crystal & symmetry & method & isochoric specific heat at 298 K [J/(g K)] \\
\hline
ScAl(BO$_3$)$_2$ & R$\bar{3}$ & DFT-r2SCAN & 0.776 \\